First-principles data

Calculations on Mn₇Ga [Im-3m] with r2SCAN yield an incompressibility of 83 GPa.